[HISS] LaCuOTe (#129), on the lattice of AcCuOTe (remark: without LO-TO splitting): highest-frequency Γ mode without LO–TO splitting = 410 cm^-1
[PET-OMat-S (machine-learned potential)] Ti₃FeRh₂ (#123) (remark: without LO-TO splitting): highest-frequency Γ mode without LO–TO splitting = 287 cm^-1
[SevenNet-l3i5 (machine-learned potential)] Ca₃ZnSn₂ (#123) (remark: without LO-TO splitting): highest-frequency Γ mode without LO–TO splitting = 150 cm^-1
[WC] CdLa3O (Pm-3m) (remark: without LO-TO splitting): highest-frequency Γ mode without LO–TO splitting = 363 cm^-1